- TaNbV3 [Cm]: vdW-DF-cx (remark: doubtful: it includes the strain energy of another functional's geometry) excess enthalpy over a mechanical mixture of I4/m TaNb<sub>4</sub> and I4/m TaV<sub>4</sub> 31.79 meV atom⁻¹